With DFT (r2SCAN), we obtain for an O atom (bonded to 1 In, 1 Ga and 2 Zn; 3.33 Å from the defect) at interstitial H (charge -1; as H on metal; nearest metals Zn at 1.7 Å, Zn at 1.7 Å, In at 2.6 Å, Ga at 3.3 Å and Zn at 3.3 Å) in amorphous InGaZnO4 (a-InGaZnO4) (remark: not checked against measurements; a learned potential made the glass; usually not the lowest form at this charge; without the cell's charged background, about 0.2 eV higher per unit of positive charge; with the core hole its sign may differ) an initial-state O 1s binding energy relative to the average for oxygen in the defect-free film of -0.07 eV and an initial-state chemical shift of the O 1s XPS binding energy from the same atom's defect-free value of 0.10 eV.